4H-silicon carbide (P6₃mc, hexagonal), aluminum substitutional on silicon next to a chlorine substitutional on carbon, 4H polytype, charge 0, on the Si site with 4 C at 1.89 to 1.90 Å and the C site with 4 Si at 1.88 to 1.90 Å, atom: Cl with 3 Si at 2.23 to 2.60 Å and 1 Al at 2.28 Å, part of the defect | HSE06 ΔSCF on r2SCAN geometries (remark: such values missed their lab check, which had only other elements) | Cl 2p core-level shift with respect to Cl_C in the +3 charge state -1.64 eV
bare Rh(111), C atom (bonded to 3 H and Pt, and to Rh of the surface) of intact adsorbed Pt(MeCp)Me3, coverage 1.01 per nm² | r2SCAN ΔSCF on r2SCAN+rVV10 geometries (remark: not checked against measurements; partly dissociated, with a bond stretched by over 18%) | C 1s binding energy plus the adsorbate-free surface's work function, minus the 1s binding energy of C bonded to 3 H and Pt in gas-phase Pt(MeCp)Me3 -0.78 eV | initial-state part of the C 1s shift (relative to C bonded to 3 H and Pt in gaseous Pt(MeCp)Me3, after adding the adsorbate-free surface's work function) 1.93 eV | final-state (screening) part of the C 1s shift (relative to C bonded to 3 H and Pt in gaseous Pt(MeCp)Me3, after adding the adsorbate-free surface's work function) -2.71 eV
bare (110) surface of NiAl, ordered monolayer of the carboxylic acid C7H6O2 (R-COOH → RCOO* + ½ H2, R = phenyl), areal density 3.46 nm⁻², 2-molecule supercell | rev-vdW-DF2 (remark: not checked against measurements) | reaction energy per molecule relative to the uncoated surface and gas-phase molecules (negative = favorable) -1.81 eV | reaction energy per unit area relative to the uncoated surface and gas-phase molecules (negative = favorable) -6.3 eV/nm² | work function of the surface without the monolayer 4.89 eV
gas-phase dissociative ionization e⁻ + Zr(OMe)4(NCMe) → Zr(OMe)3(NCMe) + OCH3⁺ (rearranged) + 2 e⁻, NCMe: acetonitrile | B2GP-PLYP-D3(BJ)//ωB97X-D3(BJ) (remark: not checked against measurements) | 0 K thermochemical limit for the reaction 11.43 eV
boundary diffusion of Zr in hcp Ru along the (101̄1)[12̄10] symmetric tilt boundary | RPBE (remark: the same calculation in r2SCAN missed its lab check) | ΔE_sub of Zr relative to the most stable Zr state there 0.00 eV | energy of the Zr–vacancy complex on Ru sites above the most stable Zr configuration there 1.51 eV
fluorinated In₂O₃(111) surface of the bixbyite phase at a F coverage of 3.4 nm⁻², ligand transfer F* + SiCl3(CH3) → Cl* + SiFCl2(CH3), which hands Cl to a top In atom (originally bonded to 3 O and 3 F), cell area 1.78 nm² | HSE06-D3(BJ)//r2SCAN+rVV10 (remark: not checked against measurements; the reagent may bind far more strongly at the surface's O) | adsorption energy before reaction (negative if bound) -0.59 eV
IGZO (P2/m, monoclinic), tungsten substitutional on indium next to interstitial fluorine, Ga and Zn ordered in rows, charge +1, spin 1/2, on the In site with 6 O at a mean 2.19 Å, about Cs symmetry, nucleus: Ga with 5 O at 1.86 to 2.09 Å, 3.64 Å from the atom with the most spin | PBEsol on HSE06 geometries (remark: sensitive to the k-mesh) | ⁶⁹Ga quadrupole coupling constant 20.8 MHz | ∫(ρ↑ − ρ↓) dV over the atom's Voronoi cell 0.003 electrons
amorphous indium gallium zinc oxide with an atomic ratio of In:Ga:Zn = 1:1:2, Zn atom (bonded to 4 O at 1.86 to 2.09 Å), no defects, quench #7 | r2SCAN with semicore states (remark: such values missed their lab check; a learned potential made the glass) | ⁶⁷Zn quadrupole coupling C_Q (eQV_zz/h) -29.9 MHz
a free-standing (101) film of 8 cation layers cut from non-polar orthorhombic (Pbcn) HfO2, indexed on a 4.9 × 5.7 × 5.2 Å cell, with 2 H2O taken up on each face per 41 Å² cell | PBEsol on r2SCAN+rVV10 geometries (remark: not checked against measurements; sensitive to the arrangement of H) | absolute vacuum-level difference between the two surfaces 0.00 eV
Co/Si-terminated CoSi₂(110) with adsorbed cyclo-C(CH₂CH₃)(SiI)CHCHCHCH | rev-vdW-DF2 | adsorbate Si–I bond length 2.65 Å
rutile germanium dioxide, gallium substitutional on germanium next to a nitrogen substitutional on oxygen, ground-state structure at each charge state q | HSE06 (remark: depends on the cell's size; not checked against measurements) | lowest principal value of the elastic dipole tensor for q = +4, E_F = E_VBM (positive = expansive) 18.8 eV | P_2 (principal elastic dipole components ordered P_1 ≤ P_2 ≤ P_3, positive = expansive), q = +4, E_F = E_VBM 25.3 eV | P_1 in the +4 charge state for E_F = E_v (elastic dipole principal values ordered P_1 ≥ P_2 ≥ P_3, positive for dilatation of the crystal) 37.6 eV
vacant oxygen site near the boundary between (112̄0)-oriented ZnO and its amorphous Al₂O₃ overlayer, within amorphous Al₂O₃ at 4.2 Å from interface 1, bonded neighbors of site: 3 Al, E_F − E_V(ZnO) = 0, vs. molecular O₂ | HISS (remark: one site in one model; a lower structure may be missing; not checked against measurements) | defect formation energy E_f for q = +2 -3.19 eV